Simulation summary

HSE06 run on SnSi5C6 [Cm], -3.6% biaxial strain in the (001) plane, other dimensions held finished: calculated band gap = 2.7 eV